Relaxed structures from a DFT study of these cases:
- bis(ethylcyclopentadienyl)ruthenium adsorbed on a full inhibitor layer of (dimethylamino)trimethylsilane (bound by SiMe3(NMe2) → SiC3H9* + C2H6N*; 1.1 per nm²) on Mo(110), with half a layer of O in threefold hollows (2×1)
- the reaction Ru(EtCp)2 → C14H17Ru* + H* (by C-H scission, on the surface's metal atoms; Ru(EtCp)2 = bis(ethylcyclopentadienyl)ruthenium) at a full inhibitor layer of (dimethylamino)trimethylsilane (bound by SiMe3(NMe2) → SiC3H9* + C2H6N*; 1.1 per nm²) on Mo(110), with half a layer of O in threefold hollows (2×1)
- the reaction [C2H6N]* + Ru(EtCp)2 → EtCp* + [C2H6N]Ru(EtCp) (Ru(EtCp)2 = bis(ethylcyclopentadienyl)ruthenium) at a full inhibitor layer of (dimethylamino)trimethylsilane (bound by SiMe3(NMe2) → SiC3H9* + C2H6N*; 1.1 per nm²) on Mo(110), with half a layer of O in threefold hollows (2×1)
- bis(ethylcyclopentadienyl)ruthenium adsorbed on a full inhibitor layer of (dimethylamino)trimethylsilane (bound by SiMe3(NMe2) → SiC3H9* + C2H6N*; 1.1 per nm²), less one molecule per cell, on Mo(110), with half a layer of O in threefold hollows (2×1)
- the reaction Ru(EtCp)2 → C14H17Ru* + H* (by C-H scission, on the surface's metal atoms; Ru(EtCp)2 = bis(ethylcyclopentadienyl)ruthenium) at a full inhibitor layer of (dimethylamino)trimethylsilane (bound by SiMe3(NMe2) → SiC3H9* + C2H6N*; 1.1 per nm²), less one molecule per cell, on Mo(110), with half a layer of O in threefold hollows (2×1)

They can include metastable forms and reference structures, such as a clean host or a free molecule. Learned potentials proposed many of the starting structures, and made any amorphous part.

A slab (C19H33Mo104NO13RuSi), relaxed in r2SCAN+rVV10 with the first 52 atoms held:
172
Lattice="13.7045 0 0 -5.4097 13.2607 0 0 0 27.5" pbc="T T F"
Mo 2.164 0.51 6
Mo 9.016 0.51 6
Mo -0.361 1.53 6
Mo 6.492 1.53 6
Mo 3.967 2.55 6
Mo 10.819 2.55 6
Mo 1.443 3.57 6
Mo 8.295 3.57 6
Mo -1.082 4.59 6
Mo 5.77 4.59 6
Mo 3.246 5.61 6
Mo 10.098 5.61 6
Mo 0.721 6.63 6
Mo 7.573 6.63 6
Mo -1.803 7.65 6
Mo 5.049 7.65 6
Mo 2.525 8.671 6
Mo 9.377 8.671 6
Mo 0 9.691 6
Mo 6.852 9.691 6
Mo -2.525 10.711 6
Mo 4.328 10.711 6
Mo 1.803 11.731 6
Mo 8.655 11.731 6
Mo -0.721 12.751 6
Mo 6.131 12.751 6
Mo 0 0 8.223
Mo 6.852 0 8.223
Mo 4.328 1.02 8.223
Mo 11.18 1.02 8.223
Mo 1.803 2.04 8.223
Mo 8.655 2.04 8.223
Mo -0.721 3.06 8.223
Mo 6.131 3.06 8.223
Mo 3.606 4.08 8.223
Mo 10.459 4.08 8.223
Mo 1.082 5.1 8.223
Mo 7.934 5.1 8.223
Mo -1.443 6.12 8.223
Mo 5.41 6.12 8.223
Mo 2.885 7.14 8.223
Mo 9.737 7.14 8.223
Mo 0.361 8.161 8.223
Mo 7.213 8.161 8.223
Mo -2.164 9.181 8.223
Mo 4.688 9.181 8.223
Mo 2.164 10.201 8.223
Mo 9.016 10.201 8.223
Mo -0.361 11.221 8.223
Mo 6.492 11.221 8.223
Mo -2.885 12.241 8.223
Mo 3.967 12.241 8.223
Mo 2.183 0.515 10.416
Mo -0.347 1.547 10.422
Mo 10.834 2.556 10.432
Mo 3.269 5.596 10.425
Mo 0.746 6.629 10.427
Mo -1.777 7.66 10.417
Mo 6.89 9.708 10.434
Mo 4.357 10.706 10.403
Mo 1.831 11.717 10.424
Mo -0.7 12.75 10.418
Mo 9.027 0.506 10.476
Mo 6.501 1.521 10.507
Mo 3.989 2.543 10.493
Mo 1.451 3.572 10.485
Mo 8.298 3.56 10.477
Mo -1.077 4.593 10.48
Mo 5.8 4.578 10.464
Mo 10.097 5.609 10.48
Mo 7.587 6.632 10.479
Mo 5.082 7.655 10.464
Mo 2.538 8.66 10.483
Mo 9.381 8.685 10.453
Mo 0.02 9.683 10.479
Mo -2.521 10.717 10.477
Mo 8.671 11.757 10.46
Mo 6.138 12.759 10.473
Mo 0.146 0.027 12.599
Mo 11.296 1.051 12.636
Mo 1.225 5.124 12.649
Mo -1.286 6.162 12.629
Mo 9.906 7.152 12.597
Mo 4.821 9.188 12.599
Mo 2.329 10.204 12.604
Mo -0.235 11.248 12.612
Mo -2.755 12.251 12.624
Mo 6.797 0.004 12.663
Mo 4.298 1.025 12.673
Mo 1.772 2.047 12.687
Mo 8.798 2.075 12.661
Mo -0.751 3.065 12.693
Mo 3.719 4.097 12.653
Mo 10.452 4.088 12.69
Mo 5.408 6.169 12.669
Mo 2.868 7.146 12.656
Mo 0.329 8.145 12.704
Mo 7.328 8.243 12.717
Mo -2.17 9.202 12.665
Mo 6.467 11.263 12.653
Mo 3.923 12.2 12.659
Mo 6.237 3.135 12.848
Mo 7.923 5.075 12.752
Mo 8.985 10.212 12.773
O 8.449 0.334 13.781
O 3.381 2.447 13.834
O 0.901 3.516 13.826
O -1.602 4.555 13.812
H 5.063 4.551 13.838
O 9.596 5.542 13.811
O 6.999 6.623 13.82
O 4.469 7.597 13.825
O -0.529 9.64 13.798
O -3.023 10.649 13.833
O 8.074 11.763 13.824
O 5.554 12.702 13.796
O 5.902 1.332 13.862
O 1.909 8.542 14.067
N 8.263 9.044 14.487
C 7.327 3.68 14.717
H 10.135 8.016 14.679
H 6.483 10.116 14.989
H 8.463 1.74 15.093
C 9.245 8.3 15.273
C 8.23 2.752 15.393
C 7.3 9.569 15.465
H 6.587 5.652 15.562
C 7.196 4.777 15.688
H 3.355 6.226 15.738
H 8.811 7.384 15.688
H 1.613 5.895 15.787
Si 2.049 8.35 15.757
H 3.428 10.42 15.829
H 4.501 1.038 15.851
H 11.221 2.458 15.96
H 6.86 8.737 16.028
H 4.408 8.963 16.029
H 0.401 12.338 16.041
C 2.401 6.562 16.149
H 9.645 8.927 16.078
H 1.983 13.108 16.086
H -0.362 8.139 16.23
H 7.799 10.254 16.161
H 3.614 3.526 16.274
C 3.462 9.433 16.3
H 0.115 9.833 16.288
C 0.432 8.822 16.543
C 8.677 3.28 16.638
C 4.763 1.655 16.695
Ru 6.47 3.043 16.667
C 1.277 12.516 16.671
H 11.309 3.976 16.844
C 8.043 4.544 16.805
C 4.297 2.989 16.914
H 1.729 11.549 16.891
C 11.116 2.907 16.952
H 2.443 6.447 17.238
H 3.448 9.582 17.384
C 9.713 2.651 17.51
H 9.533 1.574 17.569
H 11.883 2.478 17.599
H 0.53 8.749 17.631
H 8.163 5.201 17.656
C 5.65 1.296 17.752
C 0.9 13.232 17.961
C 4.901 3.469 18.111
H 9.629 3.047 18.526
H 4.76 4.446 18.549
H 0.221 12.597 18.545
H 7.199 0.115 18.582
C 5.744 2.43 18.621
H 6.347 2.483 19.515

A slab (C19H33Mo104NO13RuSi), relaxed in r2SCAN+rVV10 with the first 52 atoms held:
172
Lattice="13.7045 0 0 -5.4097 13.2607 0 0 0 27.5" pbc="T T F"
Mo 2.164 0.51 6
Mo 9.016 0.51 6
Mo -0.361 1.53 6
Mo 6.492 1.53 6
Mo 3.967 2.55 6
Mo 10.819 2.55 6
Mo 1.443 3.57 6
Mo 8.295 3.57 6
Mo -1.082 4.59 6
Mo 5.77 4.59 6
Mo 3.246 5.61 6
Mo 10.098 5.61 6
Mo 0.721 6.63 6
Mo 7.573 6.63 6
Mo -1.803 7.65 6
Mo 5.049 7.65 6
Mo 2.525 8.671 6
Mo 9.377 8.671 6
Mo 0 9.691 6
Mo 6.852 9.691 6
Mo -2.525 10.711 6
Mo 4.328 10.711 6
Mo 1.803 11.731 6
Mo 8.655 11.731 6
Mo -0.721 12.751 6
Mo 6.131 12.751 6
Mo 0 0 8.223
Mo 6.852 0 8.223
Mo 4.328 1.02 8.223
Mo 11.18 1.02 8.223
Mo 1.803 2.04 8.223
Mo 8.655 2.04 8.223
Mo -0.721 3.06 8.223
Mo 6.131 3.06 8.223
Mo 3.606 4.08 8.223
Mo 10.459 4.08 8.223
Mo 1.082 5.1 8.223
Mo 7.934 5.1 8.223
Mo -1.443 6.12 8.223
Mo 5.41 6.12 8.223
Mo 2.885 7.14 8.223
Mo 9.737 7.14 8.223
Mo 0.361 8.161 8.223
Mo 7.213 8.161 8.223
Mo -2.164 9.181 8.223
Mo 4.688 9.181 8.223
Mo 2.164 10.201 8.223
Mo 9.016 10.201 8.223
Mo -0.361 11.221 8.223
Mo 6.492 11.221 8.223
Mo -2.885 12.241 8.223
Mo 3.967 12.241 8.223
Mo 2.18 0.514 10.414
Mo -0.345 1.546 10.418
Mo 10.837 2.556 10.426
Mo 3.27 5.597 10.43
Mo 0.749 6.631 10.428
Mo -1.775 7.66 10.417
Mo 6.888 9.705 10.442
Mo 4.357 10.708 10.41
Mo 1.831 11.722 10.425
Mo -0.702 12.749 10.419
Mo 9.027 0.507 10.476
Mo 6.501 1.522 10.502
Mo 3.989 2.545 10.493
Mo 1.451 3.572 10.483
Mo 8.302 3.563 10.463
Mo -1.074 4.594 10.477
Mo 5.801 4.579 10.464
Mo 10.099 5.61 10.475
Mo 7.586 6.633 10.48
Mo 5.082 7.654 10.47
Mo 2.539 8.662 10.485
Mo 9.377 8.684 10.453
Mo 0.022 9.685 10.479
Mo -2.524 10.715 10.475
Mo 8.669 11.754 10.46
Mo 6.138 12.757 10.473
Mo 0.144 0.019 12.6
Mo 11.308 1.044 12.625
Mo 8.797 2.065 12.637
Mo -1.281 6.165 12.622
Mo 9.904 7.154 12.595
Mo 4.823 9.183 12.605
Mo 2.329 10.216 12.607
Mo -0.234 11.246 12.612
Mo -2.763 12.245 12.623
Mo 6.799 0.01 12.665
Mo 4.289 1.018 12.668
Mo 1.769 2.044 12.683
Mo -0.747 3.064 12.686
Mo 3.718 4.09 12.655
Mo 10.462 4.092 12.674
Mo 1.229 5.125 12.654
Mo 7.929 5.083 12.747
Mo 5.413 6.157 12.676
Mo 2.864 7.15 12.666
Mo 0.334 8.154 12.706
Mo 7.326 8.218 12.74
Mo -2.173 9.202 12.661
Mo 6.461 11.26 12.661
Mo 3.912 12.217 12.678
Mo 6.264 3.105 12.822
Mo 8.976 10.199 12.777
O 8.438 0.382 13.797
O 3.377 2.443 13.831
O 0.898 3.511 13.823
H 5.089 4.497 13.814
O -1.598 4.557 13.803
O 9.604 5.547 13.802
O 4.464 7.578 13.826
O -0.541 9.635 13.796
O -3.03 10.645 13.83
O 8.072 11.756 13.827
O 5.551 12.708 13.804
O 5.877 1.335 13.853
O 6.997 6.589 13.856
O 1.915 8.598 14.072
N 8.265 9.033 14.497
C 7.413 3.668 14.672
H 10.137 8.007 14.686
H 9.124 2.146 14.941
H 6.482 10.1 14.997
C 8.573 3.018 15.289
C 9.248 8.291 15.282
C 7.305 9.564 15.476
H 6.155 5.299 15.606
C 6.998 4.635 15.694
H 8.814 7.374 15.696
H 2.491 6.083 15.816
Si 1.996 8.514 15.775
H 3.974 10.01 15.786
H 0.747 6.367 15.888
H 4.265 1.684 16.001
H 0.904 13.198 15.957
H 11.549 4.286 16.098
H 4.436 8.343 16.144
H 6.872 8.737 16.051
H 9.648 8.918 16.087
H 0.762 10.636 16.12
C 1.718 6.733 16.236
H 7.805 10.26 16.159
C 3.675 9.102 16.321
H -0.32 9.263 16.304
H 9.217 0.234 16.377
C 8.901 3.625 16.54
C 0.691 9.617 16.508
Ru 6.918 2.698 16.621
H 2.867 12.029 16.596
C 6.126 0.666 16.731
C 5.033 1.588 16.755
C 7.914 4.629 16.779
C 11.229 4.313 17.14
C 3.502 12.751 17.115
H 10.43 2.303 17.188
H 1.743 6.619 17.324
C 10.089 3.322 17.393
H 10.906 5.334 17.361
H 3.652 9.345 17.387
H 4.391 12.221 17.461
H 0.836 9.661 17.592
H 7.86 5.257 17.658
H -1.615 4.084 17.771
C 6.952 0.903 17.875
C 5.174 2.408 17.909
H 4.515 3.211 18.203
C 8.171 0.136 18.279
H 9.796 3.353 18.447
C 6.362 1.996 18.593
H 8.841 0.805 18.828
H 2.459 12.62 18.994
H 6.755 2.43 19.501
